formula & symmetry & system & method & remark & result \\
\hline
Cs3KRb2Cl3Br3 & #35 & - & PBE & - & lattice constant a 5.902 Å; lattice constant b 17.70 Å; lattice constant c 8.382 Å; density 3.621 g/cm³; mean distance to the nearest neighbour 3.550 Å; shortest distance from Rb to its first shell of neighbours 3.504 Å \\
lead metaniobate (PbNb2O6) & #146 & ε_biax = +0.5% in the (0001) plane & GLLB-SC & doubtful & mean electron mass 4.67 electron masses \\
titanium orthosilicate (TiSiO4) & #3 & ε_biax = +3% in the (100) plane & PBEsol+U & - & computed smallest direct gap 4.183 eV \\
gallium telluride (GaTe) & - & two-dimensional (2D) nanosheet & PBE+D3(BJ) & - & electron affinity 3.79 eV \\